| Crystal | Symmetry | System | Functional | Remark | EA [eV] |
|---|---|---|---|---|---|
| Na2CN2 | C2/m | (100) surface, 9.5 Å film | PBEsol | - | 1.74 |
| K4InBr5 | I4/m | (001) surface, 13.1 Å film | r2SCAN+D4 | - | 1.24 |
| ZrS₂I₂ | P1̄, No. 2 | sheet, 3 layers | LDA | - | 4.85 |
| CsAgS3 | C2/c | (110) surface, 10.3 Å film | r2SCAN+D3(BJ) | doubtful: a label or description may not fit the structure that was computed | 3.04 |
| ordered Sn₀.₅Ge₀.₂₅Si₀.₂₅ (1 1 0) surface | I4̄2d, No. 122 | 8.6 Å film, hydrogen-capped | HSE06 | - | 3.28 |
| NbCrTe5 | P21/m | (010) surface, 9.3 Å film | HSE06 | doubtful | 4.90 |
| Tl2O2ClBr | Pmm2 | sheet, 1 layer | r2SCAN+D3(BJ) | doubtful | 6.40 |
| TlCl2Br | Cm | sheet, 2 layers | vdW-DF-cx | doubtful | 5.30 |
| BeZn₂STe₂ (101̄0) surface | P6₃mc, No. 186 | 10.4 Å film | PBEsol | - | 3.67 |
| GaAl₂P₂Sb (1 0 0) surface | I4̄m2, No. 119 | 4.0 Å film | HSE06 | - | 3.26 |
| Ca₂RuH₆ (1 1 1) surface | Fm3̄m, No. 225 | 16.4 Å film | HSE12s | - | 0.84 |
| Ca2MgSbBi | Cmc21 | (100) surface, 9.4 Å film | HSE06 | - | 3.27 |
| CsBr₃ (caesium tribromide) | Pnma, No. 62 | (0 1 0) surface, 9.8 Å film | HSE06 | - | 3.46 |
| RbLi₂SbBr₆ (101̄0) surface | R3̄, No. 148 | 7.9 Å film | PBEsol | - | 4.55 |
| InAl₃N₂P₂ (112̄0) surface | P3m1, No. 156 | 8.8 Å film | r2SCAN | - | 4.07 |
| SiAsS | P-1 | sheet, 2 layers | revTPSS | - | 3.88 |
| Cd₃HgS₃Se (0 1 0) surface | Cm, No. 8 | 6.3 Å film | r2SCAN+D4 | - | 4.06 |
| Y4Ga2O | I4/mmm | (100) surface, 4.5 Å film | r2SCAN+D3(BJ) | - | 2.61 |
| ordered PbS₀.₄Se₀.₆ (0 1 0) surface | Immm, No. 71 | 12.1 Å film | LDA | - | 3.57 |
| WSTe | - | sheet | rev-vdW-DF2 | - | 3.84 |
| Hg2ZnS3 | Cmc21 | (010) surface, 10.5 Å film | rMS-RPBEl | - | 4.43 |
| ZnGePAs (0 1 0) surface | Cc, No. 9 | 15.7 Å film | HSE06 | - | 4.35 |
| CaLa₂ThN₄ (1 0 0) surface | I4/mmm, No. 139 | 10.2 Å film | PBEsol | - | 1.79 |
| BaSnS₃ (0 1 0) surface | Pnma, No. 62 | 5.9 Å film | HSEsol | - | 3.41 |